crystal & case & method & remark & bond length O-Si [Å] \\
\hline
(101) facet of SiO2 in the α-cristobalite phase capped with 4.9 NH2 per nm² & surface O atom (bonded to 2 Si; 1.9 Å below the surface's top heavy atom; one of 20 alike) & r2SCAN+rVV10 & one of several forms of this termination; the surface is metastable, as it has a lower form & 1.62 \\